DFT results

Hf1 N2 Nb1 in Pbcm, (110) surface, 8.0 Å thick film by HISS+SOC -> calculated energy gap 0.00 eV